Computed values

Formula  Symmetry  System  Functional  Result
Pt8Zr  I4/mmm  -  MACE-MPA-0 (machine-learned potential)  single-crystal elastic constant C44 95.59 GPa; Poisson's ratio (Voigt–Reuss–Hill average) 0.360; polycrystalline longitudinal elastic wave velocity vl 4.233 km/s; isotropic aggregate VS 1.980 km/s; θD from elastic constants 262.8 K
Mn2SiGe  P21  -0.8% (001) biaxial strain  PET-OMat-S (machine-learned potential)  V/N 12 Å³ per atom